First-principles data

Compound & System & Functional & Remark & Result \\
\hline
InGaZnO4 in a low-density amorphous state at 5.24 g/cm³ & Zn atom (bonded to 4 O; 2.56 Å from the defect) at interstitial H (charge -1; as a hydroxyl; nearest metals Zn at 2.4 Å, Zn at 2.5 Å, Zn at 2.6 Å, In at 3.1 Å and Ga at 3.3 Å) & LAK on r²SCAN geometries & such values missed their lab check; a learned potential made the glass; metals trap two of the electrons, and in HSE06 such forms are almost never as stable as charge +1; includes a lasting rearrangement of the glass & quadrupole coupling C_Q of ⁶⁷Zn -32.0 MHz \\
amorphous In-Ga-Zn oxide (In:Ga:Zn = 1:3:6) & Zn atom (bonded to 4 O; 3.65 Å from the defect) at an O vacancy holding one H (charge +1; as H on metal; the missing O was bonded to 1 In and 2 Zn; nearest metals Zn at 1.9 Å, In at 2.1 Å, Zn at 2.4 Å, Zn at 3.0 Å and Zn at 3.0 Å) & HSE06 on r²SCAN geometries & such values missed their lab check; a learned potential made the glass & quadrupole coupling C_Q of ⁶⁷Zn 25.2 MHz \\
amorphous indium zinc oxide with an atomic In:Zn ratio of 1:3 & Zn atom (bonded to 5 O; 3.05 Å from the defect) at interstitial H (charge +1; as a hydroxyl; nearest metals Zn at 2.2 Å, Zn at 2.3 Å, In at 2.7 Å, In at 2.8 Å and Zn at 2.9 Å) & HSE06 on r²SCAN geometries & such values missed their lab check; a learned potential made the glass; the sign means little, as η is near 1 & quadrupole coupling C_Q of ⁶⁷Zn 28.0 MHz \\
amorphous indium zinc oxide with an atomic In:Zn ratio of 1:1 & Zn atom (neighbours O at 1.90, 1.94 and 2.00 Å; H at 1.69 Å; nearest metal Zn at 2.88 Å; 1.69 Å from the defect) at an O vacancy holding one H (charge +1; as H on metal; the missing O was bonded to 3 In and 1 Zn; nearest metals Zn at 1.9 Å, In at 2.2 Å, In at 2.6 Å, In at 2.7 Å and Zn at 2.7 Å) & HSE06 on r²SCAN geometries & such values missed their lab check; a learned potential made the glass & quadrupole coupling C_Q of ⁶⁷Zn 16.8 MHz; field-gradient asymmetry η 0.19 \\